Calculated properties

With LAK on r²SCAN geometries, we obtain for a Zn atom (bonded to 3 O; to 4 O without the defect; 1.96 Å from the defect) at an O vacancy (charge 0; the missing O was bonded to 2 In, 1 Ga and 1 Zn; nearest metals In at 1.9 Å, Zn at 2.0 Å, Ga at 2.0 Å, In at 2.1 Å and Zn at 3.3 Å) in InGaZnO4 in the amorphous phase (remark: such values missed their lab check; a learned potential made the glass) a C_Q(⁶⁷Zn) of 29.2 MHz.
Calculations on a Zn atom (bonded to 4 O; 3.23 Å from the defect) at an O vacancy holding one H (charge +1; as H on metal; the missing O was bonded to 2 In and 2 Ga; nearest metals Ga at 1.8 Å, Ga at 2.1 Å, In at 2.5 Å, In at 2.5 Å and Zn at 3.2 Å) in amorphous 4:2:3 indium-gallium-zinc oxide with r²SCAN (remark: such values missed their lab check; a learned potential made the glass; the sign means little, as η is near 1) yield a C_Q(⁶⁷Zn) of -31.9 MHz and a quadrupolar asymmetry parameter η_Q of 0.94.
With HSE06 on r²SCAN geometries, we obtain for a Zn atom (bonded to 4 O; 3.20 Å from the defect) at an O vacancy (charge +2; the missing O was bonded to 2 In and 2 Zn; nearest metals Zn at 2.1 Å, In at 2.3 Å, In at 2.5 Å, Zn at 3.0 Å and Zn at 3.1 Å) in amorphous indium zinc oxide with an atomic In:Zn ratio of 1:1 (remark: such values missed their lab check; a learned potential made the glass; the sign means little, as η is near 1) a C_Q(⁶⁷Zn) of -22.5 MHz.
Calculations on a Zn atom (bonded to 4 O; 2.97 Å from the defect) at an O vacancy holding one H (charge +1; as H on metal; the missing O was bonded to 1 In, 1 Ga and 2 Zn; nearest metals Ga at 1.7 Å, In at 2.2 Å, Zn at 2.9 Å, Zn at 3.0 Å and Zn at 3.0 Å) in amorphous 3:1:2 indium-gallium-zinc oxide with HSE06 on r²SCAN geometries (remark: such values missed their lab check; a learned potential made the glass; includes a lasting rearrangement of the glass) yield a C_Q(⁶⁷Zn) of 28.3 MHz.
Calculations on a Zn atom (with a share of the trapped electrons; neighbours O at 2.00, 2.01 and 2.06 Å; nearest metal Ga at 2.56 Å; 1.79 Å from the defect) at an O vacancy (charge 0; the missing O was bonded to 1 Ga and 3 Zn; nearest metals Zn at 1.5 Å, Ga at 1.7 Å, Zn at 1.8 Å, Zn at 2.5 Å and Ga at 3.3 Å) in amorphous gallium zinc oxide with an atomic Ga:Zn ratio of 1:1 with r²SCAN (remark: such values missed their lab check; a learned potential made the glass; the sign means little, as η is near 1) yield a C_Q(⁶⁷Zn) of 15.4 MHz and a quadrupolar asymmetry parameter η_Q of 0.92.
With r²SCAN, we obtain for a Zn atom (bonded to 4 O at 1.89 to 1.98 Å) in amorphous 1:1:4 indium-gallium-zinc oxide (defect-free, quenched sample 3) (remark: such values missed their lab check; a learned potential made the glass) a C_Q(⁶⁷Zn) of -13.3 MHz and a quadrupolar asymmetry parameter η_Q of 0.16.
Calculations on a Zn atom (neighbours O at 1.90, 1.97 and 2.02 Å; H at 1.72 Å; nearest metal Zn at 2.75 Å; 1.72 Å from the defect) at an O vacancy holding one H (charge -1; as H on metal; the missing O was bonded to 1 In and 2 Zn; nearest metals Zn at 1.8 Å, Zn at 2.0 Å, In at 2.2 Å, In at 3.2 Å and Zn at 3.3 Å) in amorphous In-Zn oxide (In:Zn = 1:2) with HSE06 on r²SCAN geometries (remark: such values missed their lab check; a learned potential made the glass; it may ionize in a larger cell; metals trap two of the electrons, and in HSE06 such forms are almost never as stable as charge +1) yield a C_Q(⁶⁷Zn) of 11.4 MHz and a quadrupolar asymmetry parameter η_Q of 0.39.
With LAK on r²SCAN geometries, we obtain for a Zn atom (bonded to 5 O; 2.30 Å from the defect) at interstitial H (charge +1; as a hydroxyl; nearest metals Zn at 2.3 Å, In at 2.6 Å, In at 2.7 Å, In at 2.8 Å and In at 2.9 Å) in amorphous 5:1:3 indium-gallium-zinc oxide (remark: such values missed their lab check; a learned potential made the glass) a C_Q(⁶⁷Zn) of 18.0 MHz.
Calculations on a Zn atom (neighbours O at 1.91, 1.93, 1.97 and 2.33 Å; nearest metal Zn at 2.84 Å; 2.9 Å from the defect) at interstitial H (charge +1; as a hydroxyl; nearest metals Zn at 2.6 Å, In at 2.7 Å, In at 2.7 Å, In at 2.9 Å and Zn at 2.9 Å) in amorphous 5:1:6 indium-gallium-zinc oxide with LAK on r²SCAN geometries (remark: such values missed their lab check; a learned potential made the glass) yield a C_Q(⁶⁷Zn) of 31.7 MHz and a quadrupolar asymmetry parameter η_Q of 0.70.
Calculations on a Zn atom (bonded to 4 O; 2.37 Å from the defect) at an O vacancy holding two H (charge +2; as one H on metal and a hydroxyl; the missing O was bonded to 3 In and 1 Zn; nearest metals Zn at 1.8 Å, In at 2.1 Å, In at 2.4 Å, In at 2.4 Å and Ga at 3.8 Å) in amorphous 2:1:1 indium-gallium-zinc oxide with HSE06 on r²SCAN geometries (remark: such values missed their lab check; a learned potential made the glass) yield a C_Q(⁶⁷Zn) of -19.2 MHz.
With LAK on r²SCAN geometries, we obtain for a Zn atom (bonded to 4 O; 3.66 Å from the defect) at an O vacancy (charge 0; the missing O was bonded to 2 In, 1 Ga and 1 Zn; nearest metals In at 1.8 Å, In at 1.9 Å, Ga at 2.2 Å, Zn at 2.5 Å and Ga at 3.6 Å) in amorphous In-Ga-Zn oxide (In:Ga:Zn = 1:3:2) (remark: such values missed their lab check; a learned potential made the glass) a C_Q(⁶⁷Zn) of 23.0 MHz.
Calculations on a Zn atom (bonded to 4 O; 3.75 Å from the defect) at an O vacancy holding one H (charge -1; as H on metal; the missing O was bonded to 1 Ga and 3 Zn; nearest metals Zn at 1.4 Å, Zn at 1.4 Å, Zn at 1.6 Å, Zn at 3.4 Å and Zn at 3.4 Å) in amorphous 1:3:6 indium-gallium-zinc oxide with r²SCAN (remark: such values missed their lab check; a learned potential made the glass; metals trap two of the electrons, and in HSE06 such forms are almost never as stable as charge +1) yield a C_Q(⁶⁷Zn) of 21.4 MHz and a quadrupolar asymmetry parameter η_Q of 0.09.
With r²SCAN with semicore states, we obtain for a Zn atom (bonded to 4 O at 1.96 to 2.02 Å) in amorphous gallium zinc oxide with an atomic Ga:Zn ratio of 1:5 (defect-free, quenched sample 1) (remark: such values missed their lab check; a learned potential made the glass) a C_Q(⁶⁷Zn) of 17.0 MHz.
Calculations on a Zn atom (bonded to 4 O at 1.91 to 1.99 Å) in amorphous In-Ga-Zn oxide (In:Ga:Zn = 2:1:2) (defect-free, quenched sample 2) with r²SCAN (remark: such values missed their lab check; a learned potential made the glass) yield a C_Q(⁶⁷Zn) of -16.4 MHz and a quadrupolar asymmetry parameter η_Q of 0.19.
With r²SCAN, we obtain for a Zn atom (bonded to 4 O at 1.91 to 2.08 Å) in amorphous Ga-Zn oxide (Ga:Zn = 1:2) (defect-free, quenched sample 1) (remark: such values missed their lab check; a learned potential made the glass) a C_Q(⁶⁷Zn) of 16.1 MHz and a quadrupolar asymmetry parameter η_Q of 0.12.
Calculations on a Zn atom (bonded to 4 O; 2.85 Å from the defect) at an O vacancy holding two H (charge 0; as two H on metals; the missing O was bonded to 3 In and 1 Zn; nearest metals In at 2.1 Å, Zn at 2.1 Å, In at 2.2 Å, In at 2.6 Å and Zn at 2.9 Å) in amorphous indium zinc oxide with an atomic In:Zn ratio of 1:3 with r²SCAN (remark: such values missed their lab check; a learned potential made the glass; the sign means little, as η is near 1) yield a C_Q(⁶⁷Zn) of -19.8 MHz and a quadrupolar asymmetry parameter η_Q of 0.94.
Calculations on a Zn atom (bonded to 4 O; 3.44 Å from the defect) at an O vacancy (charge +2; the missing O was bonded to 1 In and 2 Ga; nearest metals In at 2.2 Å, Ga at 2.2 Å, Ga at 2.3 Å, In at 3.4 Å and Zn at 3.4 Å) in amorphous 2:3:1 indium-gallium-zinc oxide with LAK on r²SCAN geometries (remark: such values missed their lab check; a learned potential made the glass) yield a C_Q(⁶⁷Zn) of 14.2 MHz.
Calculations on a Zn atom (bonded to 4 O; 3.75 Å from the defect) at interstitial H (charge -1; as H on metal; nearest metals Ga at 1.7 Å, Zn at 1.7 Å, In at 3.0 Å, Ga at 3.0 Å and In at 3.2 Å) in amorphous In-Ga-Zn oxide (In:Ga:Zn = 2:2:1) with r²SCAN (remark: such values missed their lab check; a learned potential made the glass; usually not the lowest form at this charge; includes a lasting rearrangement of the glass) yield a C_Q(⁶⁷Zn) of 15.8 MHz and a quadrupolar asymmetry parameter η_Q of 0.53.
With r²SCAN with semicore states, we obtain for a Zn atom (bonded to 5 O at 1.98 to 2.31 Å) in amorphous 1:1:2 indium-gallium-zinc oxide (defect-free, quenched sample 3) (remark: such values missed their lab check; a learned potential made the glass) a C_Q(⁶⁷Zn) of -14.4 MHz.